First-principles data

| formula | case | theory | remark | energy change on reactive adsorption of the gas-phase molecule (negative if exothermic) [eV] |
|---|---|---|---|---|
| H2Se adsorbed on the clean NiSi(010) surface, indexed in the Pnma setting with b shortest | coverage 0.89 per nm², reacted: split into Se (on Ni and Si) and 2 × H (on Si), 2 Se-H bonds opened | vdW-DF2 | not checked against measurements; the thin slab distorts; the surface is metastable, as it has a lower form; other products may be lower | -2.17 |
| atomic N adsorbed on Si(110), with one H on each top Si atom | coverage 0.80 per nm², reacted: NH (with H from the surface, on Si) | HSE06-D3//r²SCAN+rVV10 | not checked against measurements; other products may be lower | -4.49 |
| H2O2 adsorption on the pristine TiN(111) slab with Ti termination | coverage 1.08 per nm², reacted: split into 2 × OH (on Ti), 1 O-O bond opened | RPBE | the same calculation in r2SCAN+rVV10 missed its lab check; the slab's magnetism is unchecked | -7.73 |
| XeF2 adsorbed on α-cristobalite SiO2(101) with a mixed termination of 2.4 trimethylsiloxy and 2.4 OH nm⁻² | coverage 0.61 per nm², reacted: split into Xe (unbound), F (on Si) and CH3F (with CH3 from the surface, unbound), 2 Xe-F bonds opened | rev-vdW-DF2//r²SCAN+rVV10 | not checked against measurements; one of several forms of this termination; other products may be lower | -4.99 |
| SiH4 adsorbed on bare β-Si3N4(10-10) | coverage 0.76 per nm², reacted: split into SiH3 (on N) and H (on Si), 1 Si-H bond opened | rev-vdW-DF2//r²SCAN+rVV10 | not checked against measurements; other products may be lower | -3.50 |
| CF adsorption complex on OH-covered amorphous Al2O3, with 7.2 OH groups/nm² | coverage 0.90 per nm², reacted: split into C (on O) and F (on Al), 1 C-F bond opened | RPBE-D3//r²SCAN+rVV10 | not checked against measurements; one small patch, and a learned potential made the glass; the surface is metastable, as it has a lower form; other products may be lower | -2.26 |
| HfCl4 adsorbed on hydroxylated m-HfO2(-111), 2.3 terminal + 2.3 bridging OH nm⁻² | coverage 0.76 per nm², reacted: split into HfCl3 (on Hf and O) and Cl (on Hf), 1 Hf-Cl bond opened | ωB97M-V//r²SCAN+rVV10 | not checked against measurements; other products may be lower | -3.32 |
| SiF4 on unpassivated AlN(10-10) | coverage 1.08 per nm², reacted: split into SiF3 (on Al and N) and F (on Al), 1 Si-F bond opened | HSE06-D3//r²SCAN+rVV10 | not checked against measurements; other products may be lower | -3.76 |